hydroxylated m-HfO2(-111) with 2.3 terminal and 2.3 bridging OH groups per nm², reaction O-H* + O-Sn(NMe2)3* → (O)2Sn(NMe2)2* + HNMe2 (later ligand exchange; following O-H* + Sn(NMe2)4 → O-Sn(NMe2)3* + HNMe2; the grafted Sn is bonded to two O of the surface), lateral cell area of 1.31 nm²
functional: r²SCAN+rVV10
zero-point correction to the activation barrier: -0.09 eV

4H-SiC(0001):H, one H per outermost Si atom, recoil ejection of C from the surface, C bonded to 4 Si atoms of the slab and 2.10 Å lower than the highest atom, initial velocity along the outward normal, 0.98 nm² supercell, T = 0 K
functional: r²SCAN molecular dynamics
remark: not checked against measurements
outward kinetic energy left to the C once it has escaped (estimated after a recoil of 19.71 eV): 0.53 eV
outward kinetic energy left to the C once it has escaped (estimated after a recoil of 20.62 eV): 1.60 eV
outward kinetic energy left to the C once it has escaped (estimated after a recoil of 23.52 eV): 4.93 eV

hydroxyl-covered hexagonal La2O3(0001) bearing 10.0 OH groups per square nanometer, surface O atom (bonded to 2 La, and to Ta of the adsorbate; 0.1 Å below the adsorbate-free surface's top heavy atom) beside the adsorbed product of the step O-H* + Ta(NtBu)(NEt2)3 → O-Ta(NtBu)(NEt2)2* + HNEt2, at a coverage of 0.83/nm²
functional: HSE06 ΔSCF on r²SCAN+rVV10 geometries
remark: its lab check passed, but had no case like this; one of several forms of this termination; the surface is metastable, as it has a lower form; the substrate's O line converged slowly; the product may have lower forms; a little less sure, as it converged slowly
core-level O 1s binding-energy shift (relative to the substrate's own line): 0.72 eV

reaction Cu(hfac)(vtms)(g) + [Al(N(CH3)2)3]2(g) → CuAl(s) + Al(N(CH3)2)2(hfac)(g) + vtms(g) + 2 HN(CH3)2(g) + 2 CH3NCH2(g), hfac: hexafluoroacetylacetonate, vtms: vinyltrimethylsilane, SiC5H12
functional: r²SCAN+rVV10//rev-vdW-DF2
remark: this method missed its lab check, putting depositions too far uphill
electronic reaction energy: 3.27 eV
reaction free energy with each gas at 1 bar (200 °C): -0.36 eV
reaction free energy with each gas at 1 bar (300 °C): -1.06 eV
reaction free energy with each gas at 1 bar (400 °C): -1.75 eV

Si vacancy near the SiO2/4H-SiC(11-20) interface, 5.3 Å into the 4H-SiC from interface 1, at a site bonded to 4 C, Fermi level at the VBM of 4H-SiC, against Si
functional: r2SCAN
remark: one site in one model; the defect moves or rebonds away from this site; not checked against measurements
formation energy (charge +2): 4.83 eV
formation energy (charge +1): 5.74 eV
formation energy (charge 0): 7.37 eV

MgO (Fm-3m), N on O's site next to Na on Mg's site, charge 0, spin 1, about C2v symmetry, nucleus: Na with 5 O at 2.15 to 2.22 Å and 1 N at 2.24 Å, part of the defect, 2.24 Å from the atom with the most spin
functional: r²SCAN on HSE06 geometries
remark: the isotropic part lacks core polarization
isotropic ²³Na hyperfine coupling a: 0.14 MHz
axial ²³Na hyperfine coupling b (A∥ = a + 2b): 4.51 MHz

hydroxylated α-Al2O3(0001) with 15.3 bridging OH per nm², reaction O-H* + WCl6 → O-WCl5* + HCl (first ligand exchange), lateral cell size 1.37 nm²
functional: HSE06-D3(BJ)//r²SCAN+rVV10
remark: r2SCAN+rVV10 missed its lab check on barriers; a higher saddle may lie on the way; the saddle covers only a later part of the step
activation barrier (from the start of the path): 0.21 eV
transition-state energy (relative to the separated reactants): -1.05 eV

C-type yttrium(III) oxide, chlorine dopant on an oxygen site (Cl_O), M_tot = 0 μ_B at q = +1, M_tot = 1 μ_B at q = 0
functional: r2SCAN
remark: such values missed their lab check
relaxation energy (charge +1, from the geometry of charge 0): 1.24 eV
Huang Rhys factor (charge +1, from the geometry of charge 0): 33
effective phonon energy (charge +1, along the +1/0 configuration coordinate): 32 meV
effective phonon energy (charge 0, along the +1/0 configuration coordinate): 33 meV

aqueous-phase [Ba(C4H4O6)(OH)(H2O)5]−, distorted dodecahedral, singlet, ligand bound by 2 carboxyl O, protonated at alcohol O ×2; ligand, in any protonation state: L-tartrate
functional: B3LYP-D4/C-PCM with no outer waters
highest harmonic wavenumber: 3847 cm-1

rutile TiO2 (P42/mnm), Au on Ti's site, net spin 1 μB at charge 0 and 0 μB at charge -1, in a metastable form at charge 0 and -1
functional: HISS
remark: one charge is never the lowest (negative U); depends on the cell's size; a lower state was found; this method missed its lab check
transition level above valence band (0/-1): 2.12 eV
transition level below conduction band (0/-1): 2.03 eV

h-boron nitride, boron–beryllium defect pair (B_N–Be_B), at the measured lattice, charge 0, spin 1/2, about Cs symmetry, nucleus: N with 3 B at 1.49 Å and 1 Be at 1.92 Å, 3.6 Å from the atom with the most spin
functional: PBEsol on HSE06 geometries
isotropic ¹⁴N hyperfine coupling a: 2.20 MHz
axial ¹⁴N hyperfine coupling b (A∥ = a + 2b): 0.55 MHz
quadrupole coupling eQVzz/h of ¹⁴N: 0.25 MHz
net spin on the atom (in its Voronoi cell): 0.009 electrons

ZrO2, polar orthorhombic phase (Pca21), (011)-oriented film under -2% epitaxial (biaxial) strain, coherent polarization switching through the tetragonal phase
functional: r²SCAN+rVV10
remark: not checked against measurements
switching barrier: 37.1 meV per formula unit
spontaneous polarization (half the charge switched along c): 57.9 μC/cm²
spontaneous polarization (normal to the film): 41.7 μC/cm²